| Formula | Symmetry | Method | Peak figure of merit with electrons at 600 K for the lattice scaled from 300 K |
|---|---|---|---|
| magnesium mercury cadmium telluride MgHgCd2Te4 | I-42m | derived from AMSET without the carriers' screening of phonons (r²SCAN's bands fitted to HSE06's, with spin-orbit coupling), and from the phonons' Boltzmann equation (r²SCAN+rVV10) | 0.308 |
| Sr2CaP2 | Cmc21 | derived from AMSET without the carriers' screening of phonons (r²SCAN's bands fitted to HSE06's, with spin-orbit coupling), and from the phonons' Boltzmann equation (r²SCAN+rVV10) | 0.16 |